Compound & Space group & Case & Theory & Remark & Highest optical phonon frequency at Γ [1/cm] \\
\hline
InGa$_{2}$P$_{2}$As & I-4m2, #119 & at 0.5 GPa & DFT-r2SCAN & without LO-TO splitting & 358 \\
Ca4La4IrRu & I4/mmm & +0.5% biaxial strain in the (001) plane & DFT-PBEsol & without LO-TO splitting & 217 \\